Computed values

A Ga atom (bonded to 5 O; 3.37 Å from the defect) at interstitial H (charge -1; as a hydroxyl; nearest metals Ga at 2.4 Å, Ga at 2.5 Å, Ga at 2.8 Å, Ga at 3.0 Å and Ga at 3.0 Å) in amorphous-phase Ga2O3 was studied in r²SCAN (remark: not checked against measurements; a learned potential made the glass; metals trap two of the electrons; includes a lasting rearrangement of the glass; without the cell's charged background, about 0.2 eV higher per unit of positive charge; with the core hole its sign may differ), where its ΔE_B(Ga 1s, initial state) with respect to the pristine-film Ga average equals 0.29 eV and its initial-state Ga 1s core-level shift (CLS) from the same atom's binding energy in the pristine structure equals -0.07 eV.

anatase TiO2:La,Sb (1 La and 1 Sb at Ti sites, 16-formula-unit cell) (stress-free P1 structure, lowest-energy arrangement identified, parent anatase axes, a ≤ b) was studied in PBEsol (remark: the same calculation in PBEsol on the r2SCAN+rVV10 structure missed its lab check; functionals give different space groups), where its clamped-ion permittivity ε_∞,a equals 6.21, its ε^∞_bb equals 6.23 and its high-frequency relative permittivity parallel to the c axis equals 5.72.

Within ωB97M-V//PBE0-D3(BJ), the gas-phase reaction [Zn(CF3)2]2 → 2 Zn(CF3)2 (remark: not checked against measurements; the dimer is a loose pair) is found to have a Gibbs free energy of reaction at 298 K and 1 bar of 1 kJ/mol.

Within PBEsol, Hf_{i} diffusion in fluorite calcium fluoride (path: the lowest for long-range travel, charge +2) (remark: not checked against measurements) is found to have a migration energy barrier of 2.71 eV.